Computed values

HSE predicts that the (010) surface of CuMnVO4 (Cmcm) (ending in half a plane of O over Cu, V, 2 O, 2 Mn, 2 O, V, Cu and 4 O, from the bulk band edges) has an electron affinity (EA) of 4.1 eV.